Calculated properties

We ran HSE06@PBE on a 2D slab of SnPtS2Se2 [P2/m] (1 layer thick) and found that its electron affinity is 4.55 eV.

When a (11-20)-oriented InGaN2 surface [P3m1] (slab thickness = 10.1 Å) is calculated with DFT-LDA, the electron affinity is 5.02 eV.

We ran GGA-PBE on a (110)-oriented NaSi2N3 surface [Cmc2_1] (slab thickness = 9.5 Å) and found that its electron affinity is 1.30 eV.

We ran GGA-PBEsol on a (001)-oriented LuNbO4 surface [P2_1] (slab thickness = 5.3 Å) and found that its electron affinity is 1.38 eV.

We ran HSEsol on a (11-20)-oriented Al2PAs surface [P3m1] (slab thickness = 9.9 Å) and found that its electron affinity is 3.74 eV.

When a (11-20)-oriented ilmenite MgSnO3 surface (slab thickness = 10.6 Å) is calculated with GGA-PBEsol, the electron affinity is 5.42 eV.

When a (110)-oriented cubic CsI surface (slab thickness = 6.6 Å) is calculated with HSE06@PBE, the electron affinity is 1.39 eV. In experiments on CsI (Pm-3m), the electron affinity is 0.1 eV.

When the (0001) surface of β-Ge3N4 [P63/m] (6.2 Å film) is calculated with HSE06@PBE, the electron affinity is 4.77 eV.